{"formula": "OsIrSe4", "sg": "P2/m", "case": "at 3 GPa", "xc": "rVV10", "longest distance from Os to its first shell of neighbours [Å]": 2.526, "change in volume [%]": -4.337}
{"formula": "orthorhombic osmium sesquisilicide (Os2Si3)", "sg": "Pbcn, No. 60", "case": "biaxially strained by +1.5% in the (001) plane", "xc": "GGA-PBEsol", "longest distance from Os to its first shell of neighbours [Å]": 3.096, "strain normal to the (001) plane [%]": -1.040}
{"formula": "monoclinic OsSbS", "sg": "P21/c, No. 14", "case": "+4.5% strain applied along the [100] axis", "xc": "GGA-PBEsol", "longest distance from Os to its first shell of neighbours [Å]": 2.816, "mean transverse strain [%]": -0.968}